[rev-vdW-DF2] Hf(HN(CH3)2)CpN adsorbed on Hf/N-terminated HfN(100): maximum Hf-C bond length within the adsorbate = 2.67 Å, longest C-C bond length in the adsorbate = 1.44 Å